First-principles data

* clean Mo(110) surface, N atom (bonded to 3 C, and to Mo of the surface) of intact adsorbed NEt3, adsorbed at an areal density of 0.89/nm²: r2SCAN on r2SCAN+rVV10 geometries Bader atomic charge q(N) in the electronic ground state -1.08 e, Bader charge on core-ionised N, counting the hole's positive charge -1.11 e, Bader electrons gained by the adsorbate upon core-hole creation (overestimates the charge transfer) 0.40
* aluminum nitride, Ge atom occupying an Al lattice site, charge +1, atom: N with 1 Ge at 1.87 Å and 3 Al at 1.92 to 1.94 Å, 1.9 Å from the defect: r²SCAN ground-state q_Bader(N) -2.14 e, change in N Bader charge relative to the perfect crystal 0.27 e
* NH2/NH-terminated a-Si3N4 (4.3 NH2 nm⁻², 4.3 NH nm⁻²), surface N atom (bonded to 2 H and Si, and to Si of the adsorbate; 0.9 Å below the adsorbate-free surface's top heavy atom) beside intact adsorbed SiH2Cl2, adsorbed at an areal density of 0.86/nm²: r2SCAN on r2SCAN+rVV10 geometries (remark: one small patch, and a learned potential made the glass; the surface is metastable, as it has a lower form) Bader atomic charge q(N) in the electronic ground state -1.66 e, Bader charge on core-ionised N, counting the hole's positive charge -1.50 e
* pristine RuAl (110) facet, N atom (in C8H24N4Ta; bonded to 2 C and Ta; N-C 1.45 Å, N-Ta 2.04 Å) of reacted Ta(NMe2)5 (split into C8H24N4Ta (on Al and Ru), C2H5N (on Al and Ru) and H (on Ru)), adsorbed at an areal density of 1.00/nm²: r2SCAN on r2SCAN+rVV10 geometries (remark: other products may be lower) Bader atomic charge q(N) in the electronic ground state -1.27 e
* Ir(111) slab with a p(2×2) array of O adatoms in threefold fcc positions (¼ monolayer), N atom (bonded to H, N and C; donating an H bond to O) of intact adsorbed benzotriazole, adsorbed at an areal density of 0.98/nm²: r2SCAN on r2SCAN+rVV10 geometries Bader atomic charge q(N) in the electronic ground state -0.89 e, Bader charge on core-ionised N, counting the hole's positive charge -0.97 e, Bader electrons gained by the adsorbate upon core-hole creation (overestimates the charge transfer) 0.66
* dehydrated a-SiO2 (strained, exposed Si sites, 1.4 free OH nm⁻²), N atom (bonded to N and C, and to Si of the surface) of intact adsorbed benzotriazole, adsorbed at an areal density of 0.69/nm²: r2SCAN on r2SCAN+rVV10 geometries (remark: one small patch, and a learned potential made the glass; the surface is metastable, as it has a lower form) Bader atomic charge q(N) in the electronic ground state -0.85 e, Bader charge on core-ionised N, counting the hole's positive charge -0.91 e, Bader electrons gained by the adsorbate upon core-hole creation (overestimates the charge transfer) 0.12
* hydroxylated monoclinic HfO2(-111), with 2.3 terminal OH and 2.3 bridging OH per nm², N atom (bonded to 2 C and Hf, and to Hf of the surface; one of 2 alike) of intact adsorbed Hf(NEtMe)4, coverage 0.76 per nm²: r2SCAN on r2SCAN+rVV10 geometries Bader atomic charge q(N) in the electronic ground state -1.26 e, Bader charge on core-ionised N, counting the hole's positive charge -1.20 e, Bader electrons gained by the adsorbate upon core-hole creation (overestimates the charge transfer) 0.20, full span of initial-state N 1s XPS shifts within the set of like atoms (highest − lowest) 0.22 eV
* clean (0001) face of Al2O3 in the alpha phase, N atom (in C3H8N; bonded to 2 C, and to Al of the surface) of the adsorbed product of the step Hf(NEtMe)4 → Hf(NEtMe)3* + NEtMe*, adsorbed at an areal density of 0.73/nm²: r2SCAN on r2SCAN+rVV10 geometries (remark: the product may have lower forms) Bader atomic charge q(N) in the electronic ground state -1.48 e, Bader charge on core-ionised N, counting the hole's positive charge -1.30 e, Bader electrons gained by the adsorbate upon core-hole creation (overestimates the charge transfer) 0.14